1. BaRh(PO<sub>4</sub>)<sub>2</sub> (C2/m, No. 12): r2SCAN volume per atom 13.5 A^3/atom
2. Nd4BI3Cl2 (C2/m): r2SCAN+rVV10 volume per atom 32.8 A^3/atom